Simulation summary

According to SevenNet-0 (machine-learned potential), hexagonal close-packed aluminum (+0.8% uniaxial strain along [0001]) has a lowest zone-center optical phonon frequency (negative if imaginary) of 121.3 cm^-1.

At the r²SCAN level, trigonal Zn3MgS2Se2 (P3m1, #156) (on the lattice of CdZn3S2Se2) (remark: without LO-TO splitting) shows a highest Γ-point phonon frequency of 345 cm^-1.

According to GGA-PBEsol, tetragonal Ti2Ni2BaO7 (I4/mmm, #139) (remark: not the ground state; without LO-TO splitting) has a highest Γ-point phonon frequency of 619 cm^-1.

According to TM, tetragonal CdMg4Te5 (I-4m2, #119) has a hole effective mass mh* harmonically averaged over directions of 0.434 m_0.

According to rVV10, monoclinic Zr3S3SeTe2 (Cm, #8) (+1.5% biaxial strain in the (001) plane) (remark: doubtful: the gap is so narrow that the bands may be crossed or inverted) has a theoretical minimum vertical band gap of 0.478 eV.

At the optB86b-vdW level, fcc Ir (Fm-3m) (+1.6% biaxial strain in the (111) plane) shows a basal-plane ρλ of 3.717 10⁻¹⁶ Ω m², a ρλ product along [001] of 3.916 10⁻¹⁶ Ω m², a strain energy Es of 16.94 meV atom⁻¹ and a mean in-plane normal stress in the tension-positive convention of 11.41 GPa.

According to HSE06+D3, CdPSeS2 (C2/m) has a theoretical minimum vertical band gap of 3.113 eV.

According to GGA-PBEsol, tetragonal Al5TiY4 (P4/mmm, #123) (remark: without LO-TO splitting) has a highest Γ-point phonon frequency of 300 cm^-1.